DFT results

formula & space group & theory & volume per atom [Å3/atom] \\
\hline
C$_{7}$H$_{7}$AgO$_{3}$S & No. 14 & r²SCAN+rVV10 & 9.9 \\
Ba5Zn & C2/m & DFT (r2SCAN) & 54.6 \\